Sr2AlVO6 (space group Fm-3m, No. 225); GGA-PBEsol; shear modulus (Hill average) 119.2 GPa; Young's modulus (Hill average) 294.4 GPa; Poisson's ratio (Hill average) 0.235; longitudinal speed of sound in a polycrystal 8.020 km/s; transverse speed of sound in a polycrystal 4.720 km/s
VNb2Pt (space group P42/mmc, No. 131); PET-OMat-S (machine-learned potential); shear modulus (Hill average) 89.12 GPa; Young's modulus (Hill average) 233.5 GPa; elastic constant C11 397.2 GPa; elastic constant C12 113.8 GPa; elastic constant C13 107.3 GPa; elastic constant C33 393.9 GPa
MgAgGaSe3 (space group Cm); GGA-PBEsol; shear modulus (Hill average) 14.95 GPa; Young's modulus (Hill average) 41.08 GPa; Poisson's ratio (Hill average) 0.374; longitudinal speed of sound in a polycrystal 3.907 km/s; transverse speed of sound in a polycrystal 1.754 km/s
NaSrCaInBr6 (space group R3); MACE-MPA-0 (machine-learned potential); shear modulus (Hill average) 6.33 GPa; Young's modulus (Hill average) 17.10 GPa; elastic constant C11 27.76 GPa; elastic constant C12 16.42 GPa; elastic constant C13 15.32 GPa; elastic constant C33 23.40 GPa
GaAlO3 (space group R3c, No. 161); GGA-PBEsol; shear modulus (Hill average) 122.9 GPa; Young's modulus (Hill average) 312.9 GPa; elastic constant C11 427.0 GPa; elastic constant C12 168.4 GPa; elastic constant C13 123.1 GPa
GeSiS2Se2 (space group C2); LDA; shear modulus (Hill average) 16.07 GPa; Young's modulus (Hill average) 40.03 GPa; Poisson's ratio (Hill average) 0.246; longitudinal speed of sound in a polycrystal 3.515 km/s; transverse speed of sound in a polycrystal 2.041 km/s
NaGeNO (space group Pmmn, No. 59); GGA-PBEsol; shear modulus (Hill average) 90.11 GPa; Young's modulus (Hill average) 216.6 GPa; Poisson's ratio (Hill average) 0.202; longitudinal speed of sound in a polycrystal 6.902 km/s; transverse speed of sound in a polycrystal 4.218 km/s
BaBe2Sb2 (space group I4/mmm, No. 139); MACE-MPA-0 (machine-learned potential) (remark: doubtful: the cell is unstable against strain in DFT); shear modulus (Hill average) 9.96 GPa; Young's modulus (Hill average) 28.19 GPa; elastic constant C11 101.9 GPa; elastic constant C12 26.69 GPa; elastic constant C13 45.09 GPa; elastic constant C33 68.43 GPa
Ba3ZnO4 (space group R-3c, No. 167); MACE-MPA-0 (machine-learned potential); shear modulus (Hill average) 31.77 GPa; Young's modulus (Hill average) 82.47 GPa; elastic constant C11 128.6 GPa; elastic constant C12 54.64 GPa; elastic constant C13 44.13 GPa; elastic constant C33 85.57 GPa
CoPdNi4 (space group F-43m, No. 216); MACE-MPA-0 (machine-learned potential); shear modulus (Hill average) 70.52 GPa; Young's modulus (Hill average) 189.1 GPa; elastic constant C11 272.0 GPa; elastic constant C12 161.3 GPa; elastic constant C44 82.95 GPa; Poisson's ratio (Hill average) 0.341
Cu3Ag3Al2 (space group P-62m, No. 189); PET-OMAD-S (machine-learned potential); shear modulus (Hill average) 51.61 GPa; Young's modulus (Hill average) 134.9 GPa; elastic constant C11 186.7 GPa; elastic constant C12 83.93 GPa; elastic constant C13 78.23 GPa; elastic constant C33 197.3 GPa
Ba2TiSnSe6 (space group Fm-3m); GGA-PBEsol; shear modulus (Hill average) 21.81 GPa; Young's modulus (Hill average) 57.71 GPa; elastic constant C11 93.66 GPa; elastic constant C12 34.62 GPa; elastic constant C44 17.78 GPa; Poisson's ratio (Hill average) 0.323
SiSSe (space group I212121, No. 24); GGA-PBEsol; shear modulus (Hill average) 17.32 GPa; Young's modulus (Hill average) 42.09 GPa; Poisson's ratio (Hill average) 0.215; longitudinal speed of sound in a polycrystal 3.825 km/s; transverse speed of sound in a polycrystal 2.304 km/s
CsRbGa2S4 (space group C2); PET-OMAD-S (machine-learned potential); shear modulus (Hill average) 7.40 GPa; Young's modulus (Hill average) 19.11 GPa; highest zone-centre vibration of the computed cell 380.9 cm⁻¹; Poisson's ratio (Hill average) 0.291; longitudinal speed of sound in a polycrystal 2.695 km/s; transverse speed of sound in a polycrystal 1.464 km/s
CdBe5S5Se (space group P3m1, No. 156); PET-OMAD-S (machine-learned potential); shear modulus (Hill average) 44.57 GPa; Young's modulus (Hill average) 112.9 GPa; elastic constant C11 138.4 GPa; elastic constant C12 48.70 GPa; elastic constant C13 41.53 GPa; elastic constant C33 190.0 GPa
In2AlGa3As4P2 (space group Cm, No. 8); GGA-PBEsol; shear modulus (Hill average) 37.15 GPa; Young's modulus (Hill average) 94.22 GPa; highest zone-centre vibration of the computed cell 375.2 cm⁻¹; energy of mixing from InAl2As2P and InGa2As2P in the P3m1 structure -2.556 meV/atom; Poisson's ratio (Hill average) 0.268; Vickers hardness (empirical estimate) 5.610 GPa
CaRhO6Br (space group P312, No. 149); SevenNet-0 (machine-learned potential); shear modulus (Hill average) 33.18 GPa; Young's modulus (Hill average) 87.27 GPa; elastic constant C11 164.4 GPa; elastic constant C12 86.95 GPa; elastic constant C13 44.28 GPa; elastic constant C33 86.53 GPa
AgSnGaF6 (space group P3); rVV10; shear modulus (Hill average) 13.24 GPa; Young's modulus (Hill average) 34.44 GPa; elastic constant C11 68.22 GPa; elastic constant C12 36.40 GPa; elastic constant C13 12.28 GPa
LaAg2Al2 (space group I4/mmm, No. 139); PET-MAD-S 1.6 (machine-learned potential) (remark: doubtful: it relaxed to a cell whose proportions differ from the given one's by over 8%); shear modulus (Hill average) 28.34 GPa; Young's modulus (Hill average) 75.62 GPa; elastic constant C11 104.2 GPa; elastic constant C12 51.95 GPa; elastic constant C13 69.08 GPa; elastic constant C33 96.62 GPa
Sr2AuO2Br (space group R-3m, No. 166); GGA-PBEsol; shear modulus (Hill average) 17.94 GPa; Young's modulus (Hill average) 48.30 GPa; elastic constant C11 83.02 GPa; elastic constant C12 44.90 GPa; elastic constant C13 33.05 GPa
Pb4CdTe5 (space group I4/m, No. 87); GFN1-xTB (tight binding); shear modulus (Hill average) 32.09 GPa; Young's modulus (Hill average) 84.18 GPa; elastic constant C11 158.3 GPa; elastic constant C12 28.56 GPa; elastic constant C13 15.77 GPa; elastic constant C33 242.8 GPa
Ca2VO3 (space group Immm, No. 71); PET-OMat-S (machine-learned potential); shear modulus (Hill average) 80.41 GPa; Young's modulus (Hill average) 195.7 GPa; Poisson's ratio (Hill average) 0.216; longitudinal speed of sound in a polycrystal 7.595 km/s; transverse speed of sound in a polycrystal 4.568 km/s; elastic Debye temperature 642.0 K
Ti2VSi3 (space group Amm2, No. 38); PET-OMat-S (machine-learned potential); shear modulus (Hill average) 72.19 GPa; Young's modulus (Hill average) 185.7 GPa; Poisson's ratio (Hill average) 0.286; longitudinal speed of sound in a polycrystal 7.282 km/s; transverse speed of sound in a polycrystal 3.986 km/s; elastic Debye temperature 548.2 K
In4P2BiSb (space group P-4m2); PET-OMAD-S (machine-learned potential); shear modulus (Hill average) 19.61 GPa; Young's modulus (Hill average) 51.80 GPa; elastic constant C11 79.35 GPa; elastic constant C12 25.15 GPa; elastic constant C13 39.71 GPa; elastic constant C33 65.16 GPa
ZrIrZnIn (space group F-43m); MACE-MPA-0 (machine-learned potential); shear modulus (Hill average) 41.78 GPa; Young's modulus (Hill average) 114.8 GPa; elastic constant C11 169.7 GPa; elastic constant C12 143.8 GPa; elastic constant C44 86.52 GPa; Poisson's ratio (Hill average) 0.374
Sr2Ag2SeTeF2 (space group P4mm, No. 99); AM05; shear modulus (Hill average) 28.05 GPa; Young's modulus (Hill average) 72.86 GPa; elastic constant C11 110.9 GPa; elastic constant C12 38.33 GPa; elastic constant C13 46.44 GPa
Cs4BeAs2 (space group R-3m); PET-OMat-S (machine-learned potential); shear modulus (Hill average) 5.82 GPa; Young's modulus (Hill average) 14.93 GPa; elastic constant C11 19.58 GPa; elastic constant C12 8.56 GPa; elastic constant C13 4.82 GPa; elastic constant C33 28.13 GPa
Ga2Al3P5 (space group C2, No. 5); GGA-PBEsol; shear modulus (Hill average) 48.38 GPa; Young's modulus (Hill average) 122.3 GPa; Poisson's ratio (Hill average) 0.264; Vickers hardness (empirical estimate) 7.306 GPa; longitudinal speed of sound in a polycrystal 7.010 km/s
KHCl2 (space group I4/mcm); GGA-PBEsol; shear modulus (Hill average) 8.46 GPa; Young's modulus (Hill average) 21.43 GPa; elastic constant C11 30.05 GPa; elastic constant C12 15.27 GPa; elastic constant C13 7.70 GPa
SrPt2GeAl (space group I-4m2); MACE-MPA-0 (machine-learned potential); shear modulus (Hill average) 27.81 GPa; Young's modulus (Hill average) 75.30 GPa; elastic constant C11 121.4 GPa; elastic constant C12 54.69 GPa; elastic constant C13 74.68 GPa; elastic constant C33 127.8 GPa
K2PtSeS (space group C2/c); rev-vdW-DF2; shear modulus (Hill average) 18.13 GPa; Young's modulus (Hill average) 46.43 GPa; highest zone-centre vibration of the computed cell 302.5 cm⁻¹; energy of mixing from K2PtSe2 and K2PtS2 in the Immm structure 8.778 meV/atom; Poisson's ratio (Hill average) 0.280; longitudinal speed of sound in a polycrystal 3.455 km/s
Ti4Fe (space group I4/m, No. 87); PET-OMat-S (machine-learned potential); shear modulus (Hill average) 26.01 GPa; Young's modulus (Hill average) 72.90 GPa; elastic constant C11 176.8 GPa; elastic constant C12 103.4 GPa; elastic constant C13 83.23 GPa; elastic constant C33 217.9 GPa